DFT results

According to DFT-r2SCAN, Hf4RhN2 (Cmcm) has an electric field gradient Vzz at Rh of 12.9 ×10²¹ V/m², an electric field gradient asymmetry η at the rhodium nucleus of 0.65, an electric field gradient Vzz at N of 0.41 ×10²¹ V/m², an electric field gradient asymmetry η at the nitrogen nucleus of 0.40, a magnitude of the N quadrupole coupling constant of 0.204 MHz and a highest nuclear quadrupole resonance frequency of nitrogen of 0.173 MHz.